Computed values

Calculations on CuZnCl4 (P-4m2) (-2.25% biaxial strain in the (001) plane) with PBE+D3(BJ) yield a magnetic moment of 0.13 μB/atom.